Calculated properties

* Cd4 S1 Se2 Te1 in Pm, -2% biaxial strain in the (001) plane: DFT (LDA) E_strain 5.208 meV atom⁻¹, ⟨σ_∥⟩ (tension positive) -1.478 GPa
* ordered Co2Si0.25Ge0.75 in P-6m2, at 2.5 GPa: WC DOS within ~0.4 eV of E_F 1.238 states/eV per atom
* Ag1 Cs4 Li1 O8 V2 in Cm, -3% uniaxial strain along [100]: MACE-MPA-0 (machine-learned potential) E_strain 1.009 meV atom⁻¹, uniaxial stress (+ tensile, − compressive) -0.550 GPa
* ordered GaP0.75As0.25 in Cm, +3% uniaxial strain along [010]: PET-OMAD-S (machine-learned potential) E_strain 6.255 meV atom⁻¹, uniaxial stress (+ tensile, − compressive) 3.160 GPa
* Ca3Hg3As2P in P-6: PBEsol+D3(BJ) DOS within ~0.2 eV of E_F 0.396 states/eV per atom
* N2 Ti1 W1 in P-6m2, P-6m2 order with 8% unlike pairs: DFT-PBEsol DOS within ~0.4 eV of E_F 0.541 states/eV per atom
* Mn1 P1 Te3 in C2/m, -3% biaxial strain in the (001) plane, other dimensions held: rev-vdW-DF2 DOS within ~0.2 eV of E_F 0.491 states/eV per atom, largest local magnetic moment (spin contribution) 2.172 μ_B, E_strain 13.94 meV atom⁻¹, ⟨σ_∥⟩ (tension positive) -2.986 GPa
* Pb2 S2 Ti3 in R-3m: DFT (LDA) elastic stiffness c33 119.2 GPa, elastic stiffness c44 28.60 GPa, VRH Poisson's ratio 0.288, longitudinal sound speed in the polycrystalline material 4.132 km s⁻¹, transverse sound velocity v_t of the polycrystalline aggregate 2.256 km s⁻¹, Debye characteristic temperature from elastic data 276.8 K
* 1T-platinum(IV) selenide in P-3m1, +2.25% shear strain between [1-100] and [0001]: rev-vdW-DF2 (remark: without LO-TO splitting) highest phonon wavenumber at q = 0 (without LO–TO splitting) 220 cm⁻¹
* Li2NiMn3O8 in R-3m, +0.5% biaxial strain in the (0001) plane: SevenNet-l3i5+D3(BJ) (machine-learned potential) (remark: not the ground state) E_strain 0.373 meV atom⁻¹, ⟨σ_∥⟩ (tension positive) 1.173 GPa
* Ca1 Hg5 in P6/mmm: WC DOS within ~0.2 eV of E_F 0.381 states/eV per atom
* V2Se8I in I422: PET-MAD-S 1.6 (machine-learned potential) mean atomic volume 26.9 Å³/atom